We ran r²SCAN on Sc4Co3Ir (space group Pmmm) and found that its calculated band gap E_g is 0.0 eV.
When HfRh₄Al₃ (space group R3̄m) is calculated with r²SCAN, the formation enthalpy is -1.1 eV atom⁻¹.
When Cs₃Rb₂TlBr₆ (space group C2/m) is calculated with r2SCAN+rVV10, the average Cs Bader charge is 0.83 e, the average Rb Bader charge is 0.84 e, the average Tl Bader charge is 0.68 e and the average Br Bader charge is -0.81 e.
When Ag₃ZnF₆ (space group P2₁/c) is calculated with r²SCAN, the dE_g/dP is 8.0 meV/GPa, the calculated dE_g/d ln V is -0.57 eV, the calculated slope of the minimum direct gap vs. ln(V/V_0) is -0.59 eV, the d ln M/d ln V is 0.12 and the bulk modulus is 71.1 GPa.
We ran r2SCAN+U+rVV10 on K₆FeCl₈ (space group Immm) and found that its Fe–Cl nearest-neighbor distance is 2.53 Å and its K–Cl nearest-neighbor distance is 3.07 Å.
We ran r2SCAN+U on CuMnAsO₆ (space group P3̄1c) and found that its V_zz(O) is -11.7 ×10²¹ V/m², its O quadrupolar asymmetry parameter η_Q is 0.38, its unsigned quadrupole coupling constant (QCC) of O is 7.23 MHz and its highest zero-field quadrupole resonance frequency of the O nuclei is 2.11 MHz.
We ran r2SCAN+rVV10 on BaCuScTe₃ (space group Cmcm) and found that its average Ba Bader charge is 1.39 e, its average Cu Bader charge is 0.16 e, its average Sc Bader charge is 1.70 e and its average Te Bader charge is -1.09 e.
We ran r2SCAN+U on zinc ferrite (space group P3m1) and found that its formation enthalpy is -1.7 eV atom⁻¹. Measurements on ZnFe2O4 (franklinite, Fd-3m) find a formation enthalpy of -1171.9 kJ/mol (298 K).
When Zn₃Ga₂Cr₁₂S₂₄ (space group I4̄m2) is calculated with r²SCAN, the atomic volume is 18 Å³ per atom.
We ran r2SCAN+rVV10 on Cs₃La₃ZrSe₈ (space group R3̄m) and found that its formation enthalpy is -2.0 eV atom⁻¹.
When K₂ScCrS₄ (space group P2/m) is calculated with r²SCAN, the n(K 3p) per atom summed over filled states is 6.0, the band center ε_3p − E_VBM of occupied K states is -13.54 eV, the n(Sc 3d) per atom summed over filled states is 1.6, the n(Cr 3d) per atom summed over filled states is 4.6, the band center ε_3d − E_VBM of occupied Cr states is -1.77 eV and the n(S 3p) per atom summed over filled states is 5.0.
We ran r²SCAN on HfTaNiSi₂ (space group C2/m) and found that its n(Si 3p) per atom summed over filled states is 3.0 and its DOS-weighted average of E − E_F over occupied Si 3p states is -4.21 eV.